First-principles data

Within transition-state theory on rev-vdW-DF2//r2SCAN+rVV10 (no better than guessing on published processes), the initial uptake of tetrakis(dimethylamido)hafnium with no inhibitor on adsorbate-free NiAl(110) paired with non-crystalline HfO2 bearing 6.7 OH per square nanometre (precursor at 10 Pa) (remark: this method missed its lab check on sticking probabilities; first steps on ideal surfaces, not a film's selectivity; one patch of a glass that a learned potential made; this approach missed its lab check on selectivity; uptake on NiAl(110) may be too high) is found to have a log10 of the uptake rate on NiAl(110) over that on HfO2 (150 °C) of 0.0, a log10 of the uptake rate on NiAl(110) over that on HfO2 (250 °C) of -0.1 and a log10 of the uptake rate on NiAl(110) over that on HfO2 (350 °C) of -1.1.